HSE06 hybrid DFT predicts that InSrF5(11-2) surface [#15] (F-terminated, with F and F beneath, from the bulk band edges) has an ionization energy of 10.37 eV.

r2SCAN+rVV10 predicts that Cd3MgS4(210) surface [#215] (terminated by half a layer of Cd, with half a layer of S, Mg (out of MgCd) and 2 S beneath, from the bulk band edges) has an ionization energy of 6.05 eV.

HSE06 hybrid DFT predicts that AlCa3P3(100) surface [#62] (P-terminated, with Ca beneath, from the bulk band edges) has an ionization energy of 3.78 eV.

HSE06 hybrid DFT gives the (001) surface plane of cobalt phosphoselenide (CoPSe) [#61] (Se-terminated, with Co beneath, from the bulk band edges) an ionization energy of 5.54 eV.

HSE06 hybrid DFT gives scheelite-type scandium vanadate(112) surface [#88] (O-terminated, with 2 O beneath, from the bulk band edges) an ionization energy of 8.64 eV.

r2SCAN meta-GGA gives MoErB4(100) surface [#55] (terminated by B (out of ErMoB), with B, ErMo (out of ErMoB) and B beneath, from the bulk band edges) (remark: 4f levels left out) an ionization energy of 4.58 eV.

r2SCAN+rVV10 gives Sn2ZnMgAs4(101) surface [#82] (terminated by half a layer of As, with Zn, As and Sn beneath, from the bulk band edges) an ionization energy of 4.91 eV.

r2SCAN+rVV10 gives the (001) surface of C6H6O4 [P21/m] (ending in H over H, C and 2 H, from the bulk band edges) an ionization energy of 6.86 eV.

r2SCAN+rVV10 gives the (110) surface of Al4Sb3As [P-43m] (ending in Al2SbAs over Al, from the bulk band edges) an ionization energy of 5.08 eV.

r2SCAN meta-GGA gives the (0001) surface of NaBaPdH3 [P63/mmc] (ending in half a plane of Na over BaPdH3, from the bulk band edges) an ionization energy of 2.65 eV.

r2SCAN meta-GGA gives V4SiSe4S4(210) surface [#216] (terminated by Se (out of VSe), with S (out of SeS2), V, SeS (out of SeS2), V (out of VSe) and Si beneath, from the bulk band edges) an ionization energy of 5.33 eV.

HSE06 hybrid DFT predicts that the (100) surface of SrLaO2(O2) [Cm] (ending in O over Sr, from the bulk band edges) has an ionization energy of 4.25 eV.